Calculated properties

Q: What does DFT-r2SCAN give for electron-doped CN/Si₅/Br (ε = +2%, n = 2×10¹³ cm⁻²)?
A: The gate voltage is -1.95 V and the capacitance-equivalent thickness is 1.81 nm.

Q: What does r2SCAN+rVV10 give for the (10-12) surface plane of BaPdAs in P6₃/mmc, #194?
A: The work function is 3.51 eV.

Q: What does PBEsol give for BN: monolayer hexagonal BN with 3 C and 1 O added, and 3 B removed, structure 2b4d71?
A: The energy from the start is -4.53 eV.

Task: estimate the r2SCAN+rVV10 result for NpO₃F in Cm, #8.
Answer: net magnetic moment 0.00 μB/atom